Formula, Case, Functional, Mean Born effective charge of Ce [e], Mean Born effective charge of Hf [e], Mean Born effective charge of O [e]
"polar orthorhombic HfO2 doped with 6.25% Ce (cation-site basis), dopant-ordered by filling adjacent cation planes perpendicular to the Pca2_1 c axis in turn", "Hf30Ce2O64 supercell, cell shape and volume relaxed to zero stress", r2SCAN+rVV10, 5.46, 5.24, -2.63